- nickel monosilicide [Pnma, no. 62], freestanding [010]-oriented nanowire, 0.43 nm in diameter,, 4 atoms per unit cell, composition Ni₂Si₂: DFT (r2SCAN) (remark: this method missed its lab check on elements' work functions; counted from a Fermi level inside its gap) work function 4.75 eV
- adlayer of atomic Si on Si/Ti-terminated C54-TiSi2(131) (axes a < b < c), supercell area of 1.11 nm²: rev-vdW-DF2 (remark: lies above a mixture of thinner and denser layers in rev-vdW-DF2) work function (3.6 per nm²) 4.92 eV, mean Bader charge per adsorbate (3.6 per nm²) -0.17 e, work function (5.4 per nm²) 5.08 eV, mean Bader charge per adsorbate (5.4 per nm²) -0.14 e
- CoSi2 [Fm-3m], free-standing 1.84 nm thick (111) film, 18 atomic layers, both faces Si-terminated and cut 0.77 Å above the next Co layer, with 8.2 N atoms/nm² adsorbed in an ordered layer on the top face: DFT (r2SCAN) (remark: this method missed its lab check on elements' work functions; the adsorbed layer is unstable against desorbing as molecules) work function (mean of the top and bottom faces) 5.15 eV
- C5H4Et adsorbed on Rh(111), supercell area of 1.01 nm²: rev-vdW-DF2 work function (1.0 per nm²) 4.31 eV, mean Bader charge per adsorbate (1.0 per nm²) -0.13 e, work function (2.0 per nm²) 3.90 eV, mean Bader charge per adsorbate (2.0 per nm²) -0.22 e, work function (3.0 per nm²) 3.57 eV, mean Bader charge per adsorbate (3.0 per nm²) -0.29 e
- ruthenium aluminide [Pm3̄m, no. 221], freestanding 1.12 nm (111) film, 13 atomic layers thick, Al-terminated top and bottom, top side covered with 6.5 ordered N adatoms per nm²: RPBE on rescaled r²SCAN geometries (remark: this method missed its lab check on elements' work functions) work function (mean of the top and bottom faces) 4.31 eV
- adsorbed SiCl on the (110) surface of molybdenum, supercell area of 1.12 nm²: rev-vdW-DF2 (remark: lies above a mixture of thinner and denser layers in rev-vdW-DF2) work function (11.6 per nm²) 4.95 eV, mean Bader charge per adsorbate (11.6 per nm²) -0.13 e
- adlayer of cymene on Ru(0001), 1.59 nm² cell, cymene: p-cymene: rev-vdW-DF2 work function (0.6 per nm²) 4.25 eV, mean Bader charge per adsorbate (0.6 per nm²) -0.31 e, work function (1.3 per nm²) 3.63 eV, mean Bader charge per adsorbate (1.3 per nm²) -0.42 e, work function (1.9 per nm²) 3.29 eV, mean Bader charge per adsorbate (1.9 per nm²) -0.52 e
- initially bare TiN(100), after replacing 5.6 N per nm² by 3 Cl each, 0.71 nm² cell: RPBE//r²SCAN+rVV10 (remark: a rebuilt layer, which a real surface needn't reach) work function 5.36 eV, change in work function from the unmodified surface 2.72 eV
- an adlayer of atomic Br on Mo/Si-terminated tetragonal MoSi2(110), 1.25 nm² cell: rev-vdW-DF2 work function (6.4 per nm²) 5.87 eV, mean Bader charge per adsorbate (6.4 per nm²) -0.42 e, work function (7.2 per nm²) 5.65 eV, mean Bader charge per adsorbate (7.2 per nm²) -0.43 e
- bare (110) face of tungsten, inhibitor layer of CF3COOH (bound by CF3COOH → C2OF3* + O* + ½ H2), 1.48 nm² periodic slab, molecular surface concentration 0.7 nm⁻²: r²SCAN+rVV10 (remark: the first product reacted further) work function 5.10 eV
- iridium [Fm3̄m, no. 225], freestanding 1.11 nm (111) film, 5 atomic layers thick, top surface covered by an ordered hydrogen overlayer at 7.8 atoms nm⁻²: DFT (r2SCAN) (remark: this method missed its lab check on elements' work functions) work function (mean of the top and bottom faces) 5.55 eV
- copper dialuminide [I4/mcm, no. 140], freestanding [110]-oriented nanowire, 1.35 nm in diameter,, 84 atoms per unit cell, composition Al₅₆Cu₂₈: PBEsol on rescaled r²SCAN geometries (remark: this method missed its lab check on elements' work functions) work function 4.27 eV
- bare Al(111) following bromine adsorption, 7.3 × 10¹⁴ cm⁻² Br added, 0.83 nm² supercell: RPBE//r²SCAN+rVV10 (remark: a rebuilt layer, which a real surface needn't reach; r2SCAN+rVV10 missed its lab check on level shifts) work function 5.50 eV, change in work function from the unmodified surface 1.49 eV
- initially bare Pt(111), after adsorbing 3.7 I per nm², 0.80 nm² cell: rev-vdW-DF2//r²SCAN+rVV10 (remark: r2SCAN+rVV10 missed its lab check on level shifts; r2SCAN+rVV10's magnetism here may be an artefact) work function 4.53 eV, change in work function from the unmodified surface -1.40 eV
- an adlayer of CH3 on Al-terminated γ-TiAl(110), 1.37 nm² cell: rev-vdW-DF2 (remark: the surface itself rearranges) work function (10.2 per nm²) 4.54 eV, mean Bader charge per adsorbate (10.2 per nm²) -0.78 e
- iridium monosilicide [Pnma, no. 62], freestanding [100]-oriented nanowire, 0.62 nm in diameter,, 12 atoms per unit cell, composition Ir₆Si₆: RPBE on rescaled r²SCAN geometries (remark: this method missed its lab check on elements' work functions) work function 4.76 eV